Q: What does PBE0-D3(BJ)//ωB97X-D3(BJ) give for the gas-phase dissociative ionization e⁻ + HfCl(NMe2) → Hf(NMe2) + Cl⁺ + 2 e⁻ (remark: not checked against measurements; the spin-orbit correction may lower a closed shell slightly too much)?
A: The reaction threshold energy from thermochemistry at 0 K is 18.14 eV.

Q: What does r2SCAN with HSE06 band edges give for O-site H (H_{O}) in bixbyite Y2O3 (chemical potentials referenced to the elemental phases) (remark: not checked against measurements)?
A: The defect formation energy at mid-gap is 4.12 eV and the defect charge state q (E_F at midgap) is 1 e.

Task: estimate the scalar-relativistic LDA result for the Sr + Hf system (two neutral atoms in free space) (lowest electronic state found, head-on collision, vs. center-of-mass energy) (remark: not checked against measurements).
Answer: classical turning point at 300 eV 0.931 Å, classical turning point at 1000 eV 0.688 Å and classical turning point at 3000 eV 0.509 Å

Task: estimate the r2SCAN+rVV10 result for the removal of one surface atom as NiBr2(g) on surface formed by adsorbing 14.2 Br per nm² on clean NiSi(010) (Miller indices in the Pnma cell whose shortest axis is b) (1.13 nm^2 surface supercell) (remark: not checked against measurements; a rebuilt layer, which a real surface needn't reach; an upper bound; the starting surface has a lower form).
Answer: E_removal (easiest site found, any ligands from the surface) 2.67 eV

Q: What does optB88-vdW//rev-vdW-DF2 give for adsorbed SiH3SiH2SiH2 on Si-terminated C54-TiSi2(111) (remark: the same calculation in rev-vdW-DF2 missed its lab check)?
A: The formation energy (reference species: SiH4(g), H2(g)) is -0.60 eV.

Task: estimate the r2SCAN with semicore states result for an O atom (bonded to 1 In, 1 Ga and 2 Zn at 1.96 to 2.21 Å) in InGaZnO4 (amorphous, quench rate = 3 K/ps) (defect-free quenched configuration #7) (remark: such values missed their lab check; a learned potential made the glass).
Answer: ¹⁷O quadrupole coupling constant (C_Q) -2.28 MHz

Q: What does rev-vdW-DF2//r2SCAN+rVV10 give for the reaction Cl* + H* → HCl(g) (recombinative desorption) at neighbouring atoms of two dimers in one row (Si-Cl and Si-H) on otherwise H-terminated Si(001)-(2×1) with one C atom as the dimer partner of the first atom (periodic surface cell, 2.36 nm²) (remark: r2SCAN+rVV10 missed its lab check on barriers; a state with two lone dangling bonds may have a lower, spin-polarized form; the saddle may be that of another motion)?
A: The activation energy barrier (E_a) is 2.93 eV, the reverse reaction barrier relative to the adsorbed product state is 0.06 eV and the overall kinetic barrier for reaction and desorption (largest cumulative climb between any state and a later one) is 3.23 eV.

Q: What does r2SCAN-D4//ωB97X-D3(BJ) give for gas-phase WClBr fragmenting into WBr and atomic chlorine (remark: not checked against measurements; a ground state's spin is unsure)?
A: The dissociation energy at 0 K is 4.55 eV.

Task: estimate the r2SCAN on r2SCAN+rVV10 geometries result for one Ar atom in porous OSG low-k dielectric (SiCOH) with Si:CH3 = 3:2 (represented by Si27C18O45H54) (remark: not checked against measurements; the glass is a bond-switching model; in some cells the top is approximate, as no saddle converged).
Answer: 5-cell median of the bottleneck energy on the easiest permeation path through the glass, relative to the permeant in vacuum -0.02 eV and median diffusion barrier over 5 cells (highest point on the lowest-barrier path through the glass, relative to the lowest-energy site) 0.03 eV

Q: What does RPBE give for interfacial C in the Mo(110)/N-TaN(0001) coincidence interface (N-terminated TaN, WC structure type) (solute coverage 1 atom per 1.05 nm², 15:14 coincidence cell, 0.4° rotation, TaN strained 1.4% and -0.7%) (remark: the same calculation in r2SCAN missed its lab check; an idealized interface, with no sites tried inside the TaN; the fracture surfaces are metastable)?
A: The ΔW_sep per solute atom (Rice-Wang), solute on the TaN fracture surface, negative for embrittlement is 1.73 eV.

Task: estimate the LDA result for a two-dimensional SnTe monolayer with the SnS-type lattice (biaxial strain: +1%, starting geometry for relaxation: polar) (remark: not checked against measurements).
Answer: armchair 2D stress σ_ac (positive = tensile) 0.71 N/m and σ_zigzag (2D, tension positive) 0.74 N/m

Task: estimate the PW6B95-D3(BJ)//ωB97X-D3(BJ) result for the reactant complex of the gas-phase reaction MoOCl4 + HOSiH2OSiH2OH → MoO(OSiH2OSiH2OH)Cl3 + HCl (singlet; path: proton relay through the neighboring OH; second reactant: a molecular model of a pair of neighbouring silanols; surface modeled: silica) (remark: not checked against measurements).
Answer: ΔH(298 K) relative to separated reactants -68.2 kJ/mol

Q: What does unimolecular rate theory on r2SCAN-D4//PBE0-D3(BJ) give for gaseous Ru(CH2CHCHCH2)(CO)3 (partial pressure 10 Pa in 100 Pa of N2) (remark: the same calculation in ωB97M-V missed its lab check on main-group rates)?
A: The log10 of the upper-bound overall first-order rate of one-step unimolecular decomposition in s⁻¹ at 100 °C is -7.2, the log10 of the upper-bound overall first-order rate of one-step unimolecular decomposition in s⁻¹ at 200 °C is -1.7, the log10 of the upper-bound overall first-order rate of one-step unimolecular decomposition in s⁻¹ at 300 °C is 1.8, the log10 of the upper-bound overall first-order rate of one-step unimolecular decomposition in s⁻¹ at 400 °C is 4.1 and the conservative (lower-bound) decomposition temperature, total one-step unimolecular rate of 0.01 s⁻¹ is 195 °C.

Q: What does ωB97M-V//ωB97X-D3(BJ) give for the gas-phase dissociation WCp(CO)2(NO) → WCp(CO)(NO) + CO (remark: not checked against measurements; a ground state's spin is unsure)?
A: The dissociation energy at 0 K is 2.51 eV.

Task: estimate the optB86b-vdW on r2SCAN geometries result for Si-site Sn (Sn_{Si}) in WSi2 (space group I4/mmm) (remark: not checked against measurements; may not be converged with the cell's size).
Answer: E_sol(Sn), μ_Sn = E_bulk(Sn), μ_Si = E_bulk(Si) 2.19 eV

Task: estimate the r2SCAN molecular dynamics result for one impact of a neutral 75 eV Ar atom on HfO2(-111) (monoclinic, clean surface) (incident along the normal, aimed at a point 0.1 Å from the highest Hf atom, on a line that passes 1.69 Å from O at the top and 0.10 Å from Hf 0.9 Å below the top, slab at 0 K, depths below the host's highest atom, negative above it) (remark: the pseudopotentials make the closest collision's repulsion too high; one trajectory, not a mean).
Answer: E_kin,proj(t = 20.8 fs) 3.69 eV, E_kin,proj(t = 27.3 fs) 31.05 eV, E_kin,proj(t = 32.6 fs) 32.02 eV, E_kin,proj(t = 37.8 fs) 32.19 eV and E_kin,proj(t = 43 fs) 32.20 eV